First-principles data

r2SCAN+U run on Ba3Co3(TeO6)(PO4)2 (space group P321) finished: rms vibrational amplitude of barium in the c direction at 298 K = 0.097 Å, root-mean-square displacement of barium perpendicular to the c axis at 298 K = 0.095 Å, rms vibrational amplitude of cobalt in the c direction at 298 K = 0.085 Å, root-mean-square displacement of cobalt perpendicular to the c axis at 298 K = 0.095 Å, rms vibrational amplitude of phosphorus in the c direction at 298 K = 0.078 Å, root-mean-square displacement of phosphorus perpendicular to the c axis at 298 K = 0.082 Å
r2SCAN run on NdHO (space group P4/nmm) finished: rms vibrational amplitude of neodymium in the c direction at 298 K = 0.067 Å, root-mean-square displacement of neodymium perpendicular to the c axis at 298 K = 0.067 Å, rms vibrational amplitude of oxygen in the c direction at 298 K = 0.080 Å, root-mean-square displacement of oxygen perpendicular to the c axis at 298 K = 0.076 Å, rms vibrational amplitude of hydrogen in the c direction at 298 K = 0.142 Å, root-mean-square displacement of hydrogen perpendicular to the c axis at 298 K = 0.147 Å
r2SCAN run on InHf₂(PO₄)₃ (space group R3̄c, no. 167) finished: rms vibrational amplitude of indium in the c direction at 298 K = 0.168 Å, root-mean-square displacement of indium perpendicular to the c axis at 298 K = 0.236 Å, rms vibrational amplitude of hafnium in the c direction at 298 K = 0.062 Å, root-mean-square displacement of hafnium perpendicular to the c axis at 298 K = 0.067 Å, rms vibrational amplitude of phosphorus in the c direction at 298 K = 0.071 Å, root-mean-square displacement of phosphorus perpendicular to the c axis at 298 K = 0.073 Å
r2SCAN run on ZnInRhO₄ (space group Imma, no. 74) finished: root-mean-square displacement of zinc atoms along a at 298 K = 0.071 Å, rms displacement u_rms of Zn along [010] at T = 298 K = 0.085 Å, rms vibrational amplitude of zinc in the c direction at 298 K = 0.078 Å, root-mean-square displacement of indium atoms along a at 298 K = 0.072 Å, rms displacement u_rms of In along [010] at T = 298 K = 0.062 Å, rms vibrational amplitude of indium in the c direction at 298 K = 0.069 Å
r2SCAN+rVV10 run on Sr2CuO2Br2 (space group I4/mmm) finished: rms vibrational amplitude of bromine in the c direction at 298 K = 0.111 Å, root-mean-square displacement of bromine perpendicular to the c axis at 298 K = 0.099 Å
r2SCAN run on Ba₃Sn₂O₇ (space group I4/mmm, no. 139) finished: rms vibrational amplitude of barium in the c direction at 298 K = 0.072 Å, root-mean-square displacement of barium perpendicular to the c axis at 298 K = 0.080 Å, rms vibrational amplitude of tin in the c direction at 298 K = 0.057 Å, root-mean-square displacement of tin perpendicular to the c axis at 298 K = 0.053 Å, rms vibrational amplitude of oxygen in the c direction at 298 K = 0.090 Å, root-mean-square displacement of oxygen perpendicular to the c axis at 298 K = 0.093 Å
r2SCAN+rVV10 run on Ba₃Sr₂CaTe₆ (space group C2/m, no. 12) finished: root-mean-square displacement of barium atoms along a at 298 K = 0.111 Å, rms displacement u_rms of Ba along [010] at T = 298 K = 0.108 Å, rms vibrational amplitude of barium in the c direction at 298 K = 0.111 Å, root-mean-square displacement of strontium atoms along a at 298 K = 0.110 Å, rms displacement u_rms of Sr along [010] at T = 298 K = 0.109 Å, rms vibrational amplitude of strontium in the c direction at 298 K = 0.108 Å
r2SCAN+rVV10 run on ordered BaTe₀.₅S₀.₅ (space group P6₃/mmc, no. 194) finished: rms vibrational amplitude of barium in the c direction at 298 K = 0.105 Å, root-mean-square displacement of barium perpendicular to the c axis at 298 K = 0.110 Å, rms vibrational amplitude of tellurium in the c direction at 298 K = 0.106 Å, root-mean-square displacement of tellurium perpendicular to the c axis at 298 K = 0.112 Å, rms vibrational amplitude of sulfur in the c direction at 298 K = 0.111 Å, root-mean-square displacement of sulfur perpendicular to the c axis at 298 K = 0.113 Å
r2SCAN+U run on LiMn(SO₄)(OH) (space group P2₁/c, no. 14) finished: root-mean-square displacement of lithium atoms along a at 298 K = 0.132 Å, rms displacement u_rms of Li along [010] at T = 298 K = 0.116 Å, rms vibrational amplitude of lithium in the c direction at 298 K = 0.135 Å, root-mean-square displacement of manganese atoms along a at 298 K = 0.105 Å, rms displacement u_rms of Mn along [010] at T = 298 K = 0.091 Å, rms vibrational amplitude of manganese in the c direction at 298 K = 0.090 Å
r2SCAN run on Ba₃MgIrO₆ (space group R3̄c, no. 167) finished: rms vibrational amplitude of oxygen in the c direction at 298 K = 0.086 Å, root-mean-square displacement of oxygen perpendicular to the c axis at 298 K = 0.089 Å
r2SCAN+rVV10 run on BaCaMgP2 (space group Cmc21) finished: root-mean-square displacement of magnesium atoms along a at 298 K = 0.088 Å, rms displacement u_rms of Mg along [010] at T = 298 K = 0.093 Å, rms vibrational amplitude of magnesium in the c direction at 298 K = 0.109 Å, root-mean-square displacement of phosphorus atoms along a at 298 K = 0.084 Å, rms displacement u_rms of P along [010] at T = 298 K = 0.091 Å, rms vibrational amplitude of phosphorus in the c direction at 298 K = 0.103 Å
r2SCAN run on CaTiN₂ (space group Pmmn, no. 59) finished: root-mean-square displacement of calcium atoms along a at 298 K = 0.098 Å, rms displacement u_rms of Ca along [010] at T = 298 K = 0.097 Å, rms vibrational amplitude of calcium in the c direction at 298 K = 0.076 Å, root-mean-square displacement of titanium atoms along a at 298 K = 0.063 Å, rms displacement u_rms of Ti along [010] at T = 298 K = 0.057 Å, rms vibrational amplitude of titanium in the c direction at 298 K = 0.060 Å
r2SCAN run on InNbO4 (space group P2/c) finished: root-mean-square displacement of oxygen atoms along a at 298 K = 0.079 Å, rms displacement u_rms of O along [010] at T = 298 K = 0.080 Å, rms vibrational amplitude of oxygen in the c direction at 298 K = 0.078 Å
r2SCAN+rVV10 run on KSnSb (space group P63mc) finished: rms vibrational amplitude of potassium in the c direction at 298 K = 0.160 Å, root-mean-square displacement of potassium perpendicular to the c axis at 298 K = 0.173 Å, rms vibrational amplitude of tin in the c direction at 298 K = 0.136 Å, root-mean-square displacement of tin perpendicular to the c axis at 298 K = 0.142 Å, rms vibrational amplitude of antimony in the c direction at 298 K = 0.146 Å, root-mean-square displacement of antimony perpendicular to the c axis at 298 K = 0.135 Å
r2SCAN+rVV10 run on HgSbP (space group P3m1) finished: rms vibrational amplitude of mercury in the c direction at 298 K = 0.119 Å, root-mean-square displacement of mercury perpendicular to the c axis at 298 K = 0.139 Å, rms vibrational amplitude of antimony in the c direction at 298 K = 0.130 Å, root-mean-square displacement of antimony perpendicular to the c axis at 298 K = 0.103 Å, rms vibrational amplitude of phosphorus in the c direction at 298 K = 0.131 Å, root-mean-square displacement of phosphorus perpendicular to the c axis at 298 K = 0.106 Å
r2SCAN+rVV10 run on alpha-Hg₂MoO₄ (space group C2/c, no. 15) finished: root-mean-square displacement of mercury atoms along a at 298 K = 0.125 Å, rms displacement u_rms of Hg along [010] at T = 298 K = 0.136 Å, rms vibrational amplitude of mercury in the c direction at 298 K = 0.138 Å, root-mean-square displacement of molybdenum atoms along a at 298 K = 0.105 Å, rms displacement u_rms of Mo along [010] at T = 298 K = 0.090 Å, rms vibrational amplitude of molybdenum in the c direction at 298 K = 0.096 Å
r2SCAN run on Sr₂ZnAsN (space group P2₁/m, no. 11) finished: root-mean-square displacement of arsenic atoms along a at 298 K = 0.092 Å, rms displacement u_rms of As along [010] at T = 298 K = 0.081 Å, rms vibrational amplitude of arsenic in the c direction at 298 K = 0.109 Å, root-mean-square displacement of nitrogen atoms along a at 298 K = 0.086 Å, rms displacement u_rms of N along [010] at T = 298 K = 0.096 Å, rms vibrational amplitude of nitrogen in the c direction at 298 K = 0.106 Å
r2SCAN run on Cu₃VO₆ (space group Cmc2₁, no. 36) finished: root-mean-square displacement of copper atoms along a at 298 K = 0.074 Å, rms displacement u_rms of Cu along [010] at T = 298 K = 0.131 Å, rms vibrational amplitude of copper in the c direction at 298 K = 0.109 Å, root-mean-square displacement of vanadium atoms along a at 298 K = 0.083 Å, rms displacement u_rms of V along [010] at T = 298 K = 0.089 Å, rms vibrational amplitude of vanadium in the c direction at 298 K = 0.082 Å
r2SCAN+rVV10 run on CsDyZnSe₃ (space group Cmcm, no. 63) finished: root-mean-square displacement of zinc atoms along a at 298 K = 0.113 Å, rms displacement u_rms of Zn along [010] at T = 298 K = 0.131 Å, rms vibrational amplitude of zinc in the c direction at 298 K = 0.100 Å, root-mean-square displacement of selenium atoms along a at 298 K = 0.099 Å, rms displacement u_rms of Se along [010] at T = 298 K = 0.109 Å, rms vibrational amplitude of selenium in the c direction at 298 K = 0.100 Å
r2SCAN+rVV10 run on K₂MgZn₂Se₄ (space group C2/m, no. 12) finished: root-mean-square displacement of zinc atoms along a at 298 K = 0.121 Å, rms displacement u_rms of Zn along [010] at T = 298 K = 0.118 Å, rms vibrational amplitude of zinc in the c direction at 298 K = 0.145 Å, root-mean-square displacement of selenium atoms along a at 298 K = 0.117 Å, rms displacement u_rms of Se along [010] at T = 298 K = 0.107 Å, rms vibrational amplitude of selenium in the c direction at 298 K = 0.112 Å
r2SCAN+rVV10 run on Tl₃BSe₃ (space group P2₁/m, no. 11) finished: root-mean-square displacement of selenium atoms along a at 298 K = 0.176 Å, rms displacement u_rms of Se along [010] at T = 298 K = 0.153 Å, rms vibrational amplitude of selenium in the c direction at 298 K = 0.186 Å
r2SCAN+rVV10 run on lizardite (Mg₃Si₂O₅(OH)₄) (space group P31m, no. 157) finished: rms vibrational amplitude of magnesium in the c direction at 298 K = 0.093 Å, root-mean-square displacement of magnesium perpendicular to the c axis at 298 K = 0.074 Å, rms vibrational amplitude of hydrogen in the c direction at 298 K = 0.109 Å, root-mean-square displacement of hydrogen perpendicular to the c axis at 298 K = 0.187 Å, rms vibrational amplitude of silicon in the c direction at 298 K = 0.072 Å, root-mean-square displacement of silicon perpendicular to the c axis at 298 K = 0.065 Å
r2SCAN run on Th₂O(PO₄)₂ (space group Cmce, no. 64) finished: root-mean-square displacement of thorium atoms along a at 298 K = 0.075 Å, rms displacement u_rms of Th along [010] at T = 298 K = 0.066 Å, rms vibrational amplitude of thorium in the c direction at 298 K = 0.070 Å, root-mean-square displacement of phosphorus atoms along a at 298 K = 0.082 Å, rms displacement u_rms of P along [010] at T = 298 K = 0.072 Å, rms vibrational amplitude of phosphorus in the c direction at 298 K = 0.069 Å
r2SCAN run on PbZrO3 (space group P21/c) finished: root-mean-square displacement of oxygen atoms along a at 298 K = 0.104 Å, rms displacement u_rms of O along [010] at T = 298 K = 0.091 Å, rms vibrational amplitude of oxygen in the c direction at 298 K = 0.102 Å